Cl5FRb2Tc (space group I4mm)
functional: r2SCAN+rVV10
n(Rb 4p) per atom summed over filled states: 6.0
occupied Rb 4p band center relative to the valence band maximum: -9.11 eV
n(Tc 4d) per atom summed over filled states: 5.0
occupied Tc 4d band center relative to the valence band maximum: -2.90 eV
n(Cl 3p) per atom summed over filled states: 5.5
occupied Cl 3p band center relative to the valence band maximum: -2.17 eV

Ba2O6RhTa (space group P63/mmc)
functional: r2SCAN meta-GGA
n(Ba 5p) per atom summed over filled states: 5.9
occupied Ba 5p band center relative to the valence band maximum: -12.06 eV
n(Rh 4d) per atom summed over filled states: 7.3
occupied Rh 4d band center relative to the valence band maximum: -2.56 eV
n(Ta 5d) per atom summed over filled states: 2.4
occupied Ta 5d band center relative to the valence band maximum: -5.18 eV

AgGa14Al (space group P4/mmm)
functional: r2SCAN meta-GGA
n(Al 3p) per atom summed over filled states: 1.8
occupied Al 3p band center relative to the Fermi level: -5.01 eV

Pd2CuGa6 (space group P-3m1)
functional: r2SCAN meta-GGA
n(Ga 4p) per atom summed over filled states: 2.0
occupied Ga 4p band center relative to the Fermi level: -3.65 eV

Cu3Sc2Si (space group P63/mmc)
functional: r2SCAN meta-GGA
n(Sc 3d) per atom summed over filled states: 2.0
occupied Sc 3d band center relative to the Fermi level: -2.18 eV
n(Cu 3d) per atom summed over filled states: 9.7
occupied Cu 3d band center relative to the Fermi level: -3.63 eV
n(Si 3p) per atom summed over filled states: 3.6
occupied Si 3p band center relative to the Fermi level: -3.65 eV

wurtzite-stannite Cu2GeHgS4 (space group Pmn21)
functional: r2SCAN meta-GGA
n(Ge 4p) per atom summed over filled states: 2.2
n(S 3p) per atom summed over filled states: 4.8
occupied S 3p band center relative to the valence band maximum: -4.14 eV

Sr2PtAl3 (space group P63/mmc)
functional: r2SCAN meta-GGA
n(Pt 5d) per atom summed over filled states: 9.1
occupied Pt 5d band center relative to the Fermi level: -3.63 eV
n(Al 3p) per atom summed over filled states: 2.6
occupied Al 3p band center relative to the Fermi level: -2.55 eV

calcite-type indium orthoborate
functional: r2SCAN meta-GGA
n(O 2p) per atom summed over filled states: 4.9
occupied O 2p band center relative to the valence band maximum: -2.78 eV

CuLa4NiO8 (space group C2/m)
functional: r2SCAN+U
n(Ni 3d) per atom summed over filled states: 8.2
occupied Ni 3d band center relative to the valence band maximum: -2.94 eV
n(O 2p) per atom summed over filled states: 4.9
occupied O 2p band center relative to the valence band maximum: -2.81 eV

Cl6CsGaHf (space group P-31c)
functional: r2SCAN+rVV10
n(Cl 3p) per atom summed over filled states: 5.4
occupied Cl 3p band center relative to the valence band maximum: -2.45 eV

K2TbTe4Y (space group P2/m)
functional: r2SCAN+rVV10
n(Te 5p) per atom summed over filled states: 4.8
occupied Te 5p band center relative to the valence band maximum: -1.72 eV

Tl5AcS4 (space group C2/m)
functional: r2SCAN+rVV10
n(S 3p) per atom summed over filled states: 4.6
occupied S 3p band center relative to the valence band maximum: -2.08 eV

CaPd2Sb (space group R-3m)
functional: r2SCAN meta-GGA
n(Pd 4d) per atom summed over filled states: 9.5
occupied Pd 4d band center relative to the Fermi level: -3.05 eV
n(Sb 5s) per atom summed over filled states: 1.6
occupied Sb 5s band center relative to the Fermi level: -10.08 eV
n(Sb 5p) per atom summed over filled states: 3.9
occupied Sb 5p band center relative to the Fermi level: -3.40 eV

Sm2Co17H3 (space group R-3m)
functional: r2SCAN meta-GGA
n(Sm 5d) per atom summed over filled states: 2.5
occupied Sm 5d band center relative to the Fermi level: -3.07 eV
n(Co 3d) per atom summed over filled states: 7.8
occupied Co 3d band center relative to the Fermi level: -2.72 eV
n(H 1s) per atom summed over filled states: 1.2
occupied H 1s band center relative to the Fermi level: -7.28 eV

Y3Si3O10F (space group P21/c)
functional: r2SCAN meta-GGA
n(Y 4d) per atom summed over filled states: 1.1
occupied Y 4d band center relative to the valence band maximum: -2.89 eV
n(Si 3p) per atom summed over filled states: 0.9
occupied Si 3p band center relative to the valence band maximum: -3.96 eV
n(O 2p) per atom summed over filled states: 5.1
occupied O 2p band center relative to the valence band maximum: -2.27 eV

Zr3Cu2Au (space group P4mm)
functional: r2SCAN meta-GGA
n(Zr 4d) per atom summed over filled states: 3.2
occupied Zr 4d band center relative to the Fermi level: -1.82 eV
n(Cu 3d) per atom summed over filled states: 9.7
occupied Cu 3d band center relative to the Fermi level: -3.25 eV
n(Au 5d) per atom summed over filled states: 9.5
occupied Au 5d band center relative to the Fermi level: -5.51 eV

AmN2Y (space group R-3m)
functional: r2SCAN meta-GGA
n(Y 4d) per atom summed over filled states: 1.4
occupied Y 4d band center relative to the Fermi level: -2.72 eV
n(Am 6d) per atom summed over filled states: 1.5
occupied Am 6d band center relative to the Fermi level: -2.88 eV
n(Am 5f) per atom summed over filled states: 6.3
occupied Am 5f band center relative to the Fermi level: -0.89 eV

Br4Ca4Si (space group C2/m)
functional: r2SCAN+rVV10
n(Si 3p) per atom summed over filled states: 4.6
occupied Si 3p band center relative to the valence band maximum: -1.07 eV
n(Br 4p) per atom summed over filled states: 5.7
occupied Br 4p band center relative to the valence band maximum: -5.48 eV

Ca3La4Co2 (space group C2/m)
functional: r2SCAN meta-GGA
n(La 5d) per atom summed over filled states: 2.4
occupied La 5d band center relative to the Fermi level: -1.47 eV
n(La 4f) per atom summed over filled states: 0.2
occupied La 4f band center relative to the Fermi level: -1.45 eV
n(Co 3d) per atom summed over filled states: 8.0
occupied Co 3d band center relative to the Fermi level: -1.69 eV

As4Ba3Ga2 (space group C2/c)
functional: r2SCAN+rVV10
n(Ba 5p) per atom summed over filled states: 6.0
occupied Ba 5p band center relative to the valence band maximum: -13.43 eV
n(Ga 4s) per atom summed over filled states: 1.1
occupied Ga 4s band center relative to the valence band maximum: -6.88 eV
n(Ga 4p) per atom summed over filled states: 2.0
n(As 4s) per atom summed over filled states: 1.6

Br6CeTl2 (space group R-3)
functional: r2SCAN+rVV10
n(Tl 6s) per atom summed over filled states: 2.0
occupied Tl 6s band center relative to the valence band maximum: -3.13 eV
n(Tl 6p) per atom summed over filled states: 0.7
n(Ce 5d) per atom summed over filled states: 2.1
n(Ce 4f) per atom summed over filled states: 1.0
occupied Ce 4f band center relative to the valence band maximum: -0.69 eV

BBiHf2 (space group P63/mmc)
functional: r2SCAN meta-GGA
n(Hf 5d) per atom summed over filled states: 3.0
occupied Hf 5d band center relative to the Fermi level: -2.54 eV
n(B 2p) per atom summed over filled states: 2.7
occupied B 2p band center relative to the Fermi level: -2.31 eV
n(Bi 6s) per atom summed over filled states: 1.7
occupied Bi 6s band center relative to the Fermi level: -11.61 eV

PdPt12Sn3 (space group P4/mmm)
functional: r2SCAN meta-GGA
n(Pd 4d) per atom summed over filled states: 9.2
occupied Pd 4d band center relative to the Fermi level: -2.56 eV
n(Pt 5d) per atom summed over filled states: 9.0
occupied Pt 5d band center relative to the Fermi level: -3.36 eV
n(Sn 5s) per atom summed over filled states: 1.4
occupied Sn 5s band center relative to the Fermi level: -8.37 eV

Ge6HfMn6 (space group P6/mmm)
functional: r2SCAN meta-GGA
n(Hf 5d) per atom summed over filled states: 3.2
occupied Hf 5d band center relative to the Fermi level: -3.01 eV
n(Mn 3d) per atom summed over filled states: 5.9
occupied Mn 3d band center relative to the Fermi level: -2.29 eV
n(Ge 4s) per atom summed over filled states: 1.4
occupied Ge 4s band center relative to the Fermi level: -9.25 eV